First-principles data

SevenNet-l3i5 (machine-learned potential) predicts that Lu5GdN6 [C2/m, #12] has a ΔEf of -1.85 eV atom⁻¹.
LDA gives Sc2Pb2O5 [P4/mmm, #123] (remark: doubtful: it includes the strain energy of another functional's geometry) a ΔEf of -2.53 eV atom⁻¹.
HSE06 predicts that NbPdNi2Si4 [Pm] (remark: doubtful: it includes the strain energy of another functional's geometry) has a ΔEf of -0.49 eV atom⁻¹.
r2SCAN predicts that Be2Hg3Se4Te [R3m, #160] has a ΔEf of -0.32 eV atom⁻¹.
HSE06 gives CuPt4Ir3 [P4/mmm, #123] a ΔEf of 0.06 eV atom⁻¹.
rSCAN predicts that Sr2AgBi [P4/mmm] (started as P4/mmm (form 1)) (remark: doubtful: it includes the strain energy of another functional's geometry) has a ΔEf of -0.60 eV atom⁻¹.
WC predicts that LaYSi2O7 [C2/m] (C2 order with 67% unlike pairs) (remark: doubtful: it includes the strain energy of another functional's geometry) has a ΔEf of -3.26 eV atom⁻¹.
MS2 gives ordered MgSe0.5Te0.5 [Cm, #8] (Cm site ordering) (remark: doubtful: it includes the strain energy of another functional's geometry) a ΔEf of -1.13 eV atom⁻¹.